{"compound": "Si(100)-(2×1) with two H atoms per dimer, one at each end", "system": "Cl atom (in Cl3Hf; bonded to Hf; one of 3 alike) of the adsorbed product of the step Si-H* + HfCl4 → Si-HfCl3* + HCl, surface coverage 0.85 nm⁻²", "method": "PBEsol ΔSCF on r2SCAN+rVV10 geometries", "remark": "its lab check passed, but had no case like this; the product may have lower forms; less sure, as electrons probably drifted into a level that the hole pulls down", "Cl 2p3/2 core-electron binding energy (CEBE) from the adsorbate-free substrate's vacuum level on a scale anchored to one measured line [eV]": 204.39}
{"compound": "amorphous Al2O3 bearing 7.2 OH groups per square nanometer", "system": "Cl atom (bonded to Ge; Cl-Ge 2.13 Å; one of 3 alike) of intact adsorbed GeCl4, surface coverage 0.90 nm⁻²", "method": "HSE06 ΔSCF on r2SCAN+rVV10 geometries", "remark": "its lab check passed, but had no case like this; one small patch, and a learned potential made the glass; the surface is metastable, as it has a lower form; a bond of the surface opens", "Cl 2p3/2 core-electron binding energy (CEBE) from the adsorbate-free substrate's vacuum level on a scale anchored to one measured line [eV]": 204.56}